Computed values

A (010) slab of β-ZrSi (outermost layer Zr, subsurface Si) was studied in DFT-r2SCAN, where its outer atoms move out from slab middle (Zr) equals -0.18 Å.
Within r2SCAN+rVV10, the (110) surface of Ba4P2O (Cmce) (ending in Ba over Ba and P) is found to have an outer atoms move out from slab middle (Ba) of -0.17 Å.
A (111) slab of thortveitite-type Sc₂Ge₂O₇ (outermost layer O, subsurface O and Sc) was studied in DFT-r2SCAN, where its outer atoms move out from slab middle (O) equals -0.08 Å.
A (101) slab of Pd₅ZnSe (P4/mmm) (outermost layer half a layer of Pd, subsurface Pd and Pd) was studied in DFT-r2SCAN, where its outer atoms move out from slab middle (Pd) equals -0.25 Å.